polar orthorhombic (Pca21) HfO2 with Y on 12.5% of the cation sites and compensating vacancies on 3.12% of the O sites, with the dopants filling adjacent cation planes in turn, normal to the polar phase's a axis, stress-free, Hf28Y4O62 cell by DFT-LDA => lattice constant a 5.186 Å, lattice constant b 5.031 Å, lattice constant c 5.042 Å
aluminum nitride (space group P6₃mc, hexagonal), wurtzite, at a fixed hydrostatic pressure of 8 GPa by RPBE => lattice constant a 3.107 Å, lattice constant c 4.970 Å
La-doped ferroelectric orthorhombic ZrO₂ (Pca2_1, 12.5% of cation sites) with charge-compensating vacancies on 3.12% of the O sites and the dopants successively filling adjacent cation planes perpendicular to the a axis, relaxed lattice, Zr₂₈La₄O₆₂ simulation cell by HSE06 hybrid DFT (remark: not checked against measurements; the polar phase is strongly distorted; a more distorted form of the stress-free polar phase is lower) => lattice constant a 5.313 Å, lattice constant b 5.149 Å, lattice constant c 5.147 Å
TiO₂ in the rutile structure with P on 1 of the Ti sites and N on 1 of the O sites in 8 formula units, most stable of the configurations tested, unstressed P1 structure, axes as in ideal rutile with a ≤ b by DFT-LDA (remark: not checked against measurements) => lattice constant a 4.542 Å, lattice constant b 4.622 Å, lattice constant c 2.902 Å, volume per formula unit 30.44 Å³, largest deviation of a cell angle from 90° 1.7 degrees
zinc blende Al0.75Sc0.25N with Gd on 2.08% of the cation sites, stress-free, one quasi-random Al35Sc12GdN48 cell by DFT-LDA (remark: not checked against measurements) => lattice constant a 4.476 Å
polar orthorhombic (Pca21) Hf0.5Zr0.5O2 with Se on 3.12% of the anion sites, zero external stress, random alloy modelled by one Hf₁₆Zr₁₆O₆₂Se₂ SQS by HSE06 hybrid DFT (remark: not checked against measurements) => lattice constant a 5.292 Å, lattice constant b 5.097 Å, lattice constant c 5.099 Å
Hf₀.₅Zr₀.₅O₂:(Lu,Nb) in the polar Pca2₁ phase, on 12.5% and 12.5% of cation sites respectively, zero external stress, random alloy modelled by one Hf₁₂Zr₁₂Lu₄Nb₄O₆₄ SQS by DFT (PBEsol) (remark: not checked against measurements) => lattice constant a 5.246 Å, lattice constant b 5.036 Å, lattice constant c 5.064 Å
wurtzite Ga₀.₇₅Sc₀.₂₅N containing 8.33 at.% lanthanum relative to total cations, zero external stress, random alloy modelled by one Ga₃₂Sc₁₂La₄N₄₈ SQS by r2SCAN meta-GGA (remark: not checked against measurements) => lattice constant a 3.346 Å, lattice constant c 5.264 Å